Simulation summary

DFT-LDA run on trigonal Zn3Mg3Se5Te (space group P3m1) (remark: doubtful: it includes the strain energy of another functional's geometry) finished: formation energy per atom = -0.83 eV per atom
GGA-PBEsol run on orthorhombic TiW2MoSi8 (space group Cmmm) finished: formation energy per atom = -0.52 eV per atom
PET-OMAD-S (machine-learned potential) run on orthorhombic In4AlAs2P3 (space group Imm2) finished: formation energy per atom = -0.25 eV per atom
HSE06+D3(BJ) run on trigonal GaAsSiS (space group P3m1) finished: formation energy per atom = -0.43 eV per atom
MS0 run on tetragonal BeZnTe2 (space group I-42d) finished: formation energy per atom = -0.46 eV per atom
rMS-RPBEl run on orthorhombic VCrB (space group Ima2) finished: formation energy per atom = -0.43 eV per atom
r2SCAN meta-GGA run on cubic YSn3As4 (space group Pm-3m) finished: formation energy per atom = -0.44 eV per atom
MACE-MPA-0 (machine-learned potential) run on Na2CdI4 (space group Cmmm) finished: formation energy per atom = -1.12 eV per atom
r2SCAN meta-GGA run on orthorhombic SrCaIr2Fe2Si4 (space group C222) finished: formation energy per atom = -0.60 eV per atom
optB88-vdW run on orthorhombic La2PtAgZn4 (space group Amm2) finished: formation energy per atom = -0.53 eV per atom
WC run on tetragonal MnOsAl (space group P4/nmm) (remark: doubtful: it includes the strain energy of another functional's geometry) finished: formation energy per atom = -0.20 eV per atom
HSE06 hybrid DFT run on orthorhombic MgRuSn (space group Pmmm) finished: formation energy per atom = -0.23 eV per atom